Simulation summary

We ran PBEsol+DMFT on the (100) surface of BaFeSi3 (I4mm) (6.4 Å film) and found that its largest local d moment surviving at long times in the paramagnet is 1.622 Bohr magnetons, its highest instantaneous on-site magnetic moment of the d electrons is 2.193 Bohr magnetons and its ratio of the quasiparticle effective mass to the band mass is 2.394.

When a Cu-on-Ti substitution in TiO2-II (Pbcn, no. 60) (x_Cu = 12.5%) is calculated with PBEsol+DMFT, the largest local d moment surviving at long times in the paramagnet is 0.379 Bohr magnetons and the highest instantaneous on-site magnetic moment of the d electrons is 0.985 Bohr magnetons.